Nb₂TaGe₆(001) (C222, no. 21) (20.2 Å film) was studied in r2SCAN+D3(BJ), where its work function equals 4.32 eV.
Within DFT-r2SCAN, the (100) surface of Mg5In2Ga (I4/mmm) (11.1 Å film) is found to have a work function of 3.85 eV.
Within r2SCAN+SOC, SnPdRhHf(110) (F4̄3m, no. 216) (4.6 Å film) is found to have a work function of 4.10 eV.
AlCo₂Ta₂(100) (P4/mbm, no. 127) (10.2 Å film) was studied in DFT-r2SCAN, where its work function equals 4.17 eV.
Within SG4, WNb₂(001) (I4/mmm, no. 139) (19.4 Å film) is found to have a work function of 3.80 eV.
Within DFT-PBEsol, IrLaMgSi₂(100) (I4̄m2, no. 119) (6.2 Å film) is found to have a work function of 3.77 eV.
Within DFT-PBEsol, the (11-20) surface of Na2Ta2SeS3 (P3m1) (8.5 Å film) is found to have a work function of 3.56 eV.
PdTa₂(100) (Fmmm, no. 69) (12.7 Å film) was studied in optB88-vdW, where its work function equals 4.29 eV.
The (001) surface of NbCo (Pnma) (10.0 Å film) was studied in DFT-HSE06, where its work function equals 4.00 eV.
Within vdW-DF-C09, TaTi₈(110) (I4/mmm, no. 139) (12.2 Å film) is found to have a work function of 3.44 eV.
Ni₂Pd₄Ge₂Si(010) (Amm2, no. 38) (16.3 Å film) was studied in N12, where its work function equals 4.28 eV.
AuY₂(010) (Pnma, no. 62) (14.7 Å film) was studied in r2SCAN+D3(BJ), where its work function equals 3.32 eV.
Within DFT-r2SCAN, Ga₅Rh₆Sc(010) (Cmmm, no. 65) (6.4 Å film) is found to have a work function of 4.81 eV.
VRb₂Cl₃F(100) (Immm, no. 71) (8.4 Å film) was studied in HISS (remark: not the ground state; doubtful: the run may have ended in a false, metastable or unconverged electronic or spin state), where its work function equals 2.32 eV.
Within r2SCAN-L, V₂TiN(100) (P4/nmm, no. 129) (9.0 Å film) is found to have a work function of 3.50 eV.
Within HISS, CuLa₂Si(112̄0) (R3m, no. 160) (6.3 Å film) is found to have a work function of 3.04 eV.